DFT results

With DFT (PBEsol), we obtain for orthorhombic V3RuCo2Si3 in Imm2, No. 44 (-1.2% biaxial strain parallel to (001)) a density of states within about 0.2 eV of the Fermi level of 0.498 states/eV per atom, an energy relative to the unstrained cell of 3.620 meV/atom and a mean in-plane stress, positive in tension of -3.383 GPa.